DFT results

1. A15 V3Co, Ru(V) center, 1 in 24: r²SCAN substitution energy -0.06 eV
2. A7 elemental antimony: MS-B86bl (remark: doubtful) density of states within about 0.4 eV of the Fermi level 0.273 states/eV per atom
3. Ti6Mo2SiC3 (space group C2), neutral Mo vacancy, 24-atom cell, from the pure elements: r²SCAN formation energy 0.46 eV
4. ZrNb2MoS8 (space group P3m1), Cr substituting for Nb (site 1 of 2), 1 in 6: r²SCAN+rVV10 (remark: doubtful: it includes the strain energy of another functional's geometry) substitution energy 1.29 eV
5. Au5Cu (space group Amm2, No. 38): PBEsol volume 16.2 Å³/atom
6. PtGeS2Se (space group C2/m, No. 12), P(S) center (2-fold site), 12.5% P: r²SCAN+rVV10 net spin moment of the cell 1 μB, largest spin moment on one atom 0.445 μB
7. SnGe4SiN8 (space group I-4, No. 82), Al(Ge) center, 1 in 8: r²SCAN net spin moment of the cell 1 μB, largest spin moment on one atom 0.116 μB
8. Mo4Cr2S4AsSe7 (space group Pm, No. 6), close pair: rVV10 (remark: doubtful: the cells may differ in a second way, such as a distortion that only some of them made, so their differences needn't come from the stated change) interaction energy of the pair (negative for attraction) -0.675 eV
9. MgIn2Ga2 (1 0 0) surface (space group P4/mbm, No. 127), 10.8 Å film: r²SCAN mean distance to the nearest neighbour 2.807 Å, distance between the film's outermost nuclei 9.573 Å, shortest distance between two atoms 2.646 Å
10. Pt4NiCuAl9 (space group Cm, No. 8), neutral Vac(Al) center (site 1 of 9), 45-atom cell: r²SCAN mean outward shift of the defect site's first shell of neighbours -0.554 Å, largest shift of a host atom 2.161 Å
11. SnGe2 (space group Imma, No. 74): vdW-DF3-opt2 density of states within about 0.2 eV of the Fermi level 0.099 states/eV per atom
12. Mg2SiO4 (dimagnesium silicate) (space group Fddd, No. 70): PBEsol formation energy -2.80 eV/atom; vs experiment: Mg2SiO4 (Pnma): formation enthalpy -2174 kJ/mol (298 K)
13. Cu2NiSiO5 (space group C2/m): PET-OMat-S (machine-learned potential) volume 11.6 Å³/atom
14. chalcopyrite CdSiAs2 (space group I-42d), Bi substituting for Cd, 12.5% Bi: PBEsol calculated gap between filled and empty levels 0.000 eV
15. Zr3Co2In3 (space group P31m, No. 157), neutral N(i) center, 24-atom cell, from the pure elements: HSE06 (remark: doubtful: it includes the strain energy of another functional's geometry) formation energy -2.13 eV
16. IrGa2O6 (space group Pnnm), (010) surface, 10.3 Å film: r²SCAN work function 6.84 eV
17. CuSiF6 (copper silicofluoride) (space group P-1, No. 2), neutral F(i) center, 32-atom cell: SOGGA net spin moment of the cell 5 μB, largest spin moment on one atom 0.943 μB
18. Al10As5P3Sb2 (space group Pm, No. 6): r²SCAN-L density of states within about 0.4 eV of the Fermi level 0.291 states/eV per atom
19. YCo2Ga2 (space group I4/mmm), (100) surface, 8.0 Å film: PBEsol work function 4.26 eV
20. Pd4Ag5 (space group I4/mmm), (001) surface, 6.0 Å film: PBEsol calculated band gap 0.00 eV
21. InGaSb2 (space group Pmn21), (100) surface, 11.1 Å film: r²SCAN ionization energy 4.71 eV
22. moncheite (platinum ditelluride), Zn(Pt) center, 1 in 9: PBEsol density of states within about 0.4 eV of the Fermi level 0.407 states/eV per atom
23. Ta3WS7Se (space group Cm, No. 8), I(S) center (site 6 of 7), 1 in 21: PET-OMAD-S (machine-learned potential) (remark: doubtful: it includes the strain energy of another functional's geometry) substitution energy 0.51 eV
24. Hg3Zn2Se5 (space group Cm), neutral Hg vacancy (site 2 of 3), 30-atom cell: LDA (VWN) calculated gap between filled and empty levels 0.000 eV
25. CsZnCdBO3Cl2 (space group R3, No. 146): PBEsol+D3 shear modulus (Hill average) 9.00 GPa, Young's modulus (Hill average) 24.60 GPa, highest zone-centre vibration of the computed cell 1254 cm⁻¹, energy of mixing from CsZn2BO3Cl2 and CsCd2BO3Cl2 in the R32 structure -0.790 meV/atom, Poisson's ratio (Hill average) 0.367, longitudinal speed of sound in a polycrystal 3.528 km/s
26. eta2-AlCu (space group C2/m, No. 12), Hg(Al) center (next to 3 Al and 8 Cu), 10% Hg: r²SCAN density of states within about 0.4 eV of the Fermi level 0.214 states/eV per atom
27. RbSnInCl6 (11-20) surface (space group P312, No. 149), 14.1 Å film: r²SCAN mean distance to the nearest neighbour 2.577 Å, distance between the film's outermost nuclei 13.11 Å, shortest distance between two atoms 2.359 Å
28. Ba2SrO3 (space group Fddd, No. 70), N(O) center (site 1 of 2), 1 in 12: TASK net spin moment of the cell 0.997 μB
29. K2PbSeTe (0 1 0) surface (space group P21/m, No. 11), 6.8 Å film: PBEsol+D3 ionization energy 3.84 eV
30. Mg2FeCo3 (space group R-3m, No. 166): HISS (remark: doubtful: the result may owe much to the strain of another method's geometry) density of states within about 0.4 eV of the Fermi level 0.215 states/eV per atom, spin polarisation near the Fermi level 12.56 %, largest spin moment on one atom 3.280 μB
31. HfZrAu2Ge4 (space group P4mm, No. 99): vdW-DF2 density of states within about 0.4 eV of the Fermi level 0.441 states/eV per atom
32. NiCu5 (space group P-3m1), (10-10) surface, 6.5 Å film: r²SCAN+rVV10 density of states within about 0.2 eV of the Fermi level 0.457 states/eV per atom, spin polarisation near the Fermi level -23.63 %, largest spin moment on one atom 0.617 μB